| formula | space group | functional | formation enthalpy [eV/atom] |
|---|---|---|---|
| Ti3Mo3B4 | Amm2 | r²SCAN | -0.71 |
| MoAs14O24 | P1 | HSE06 | -1.21 |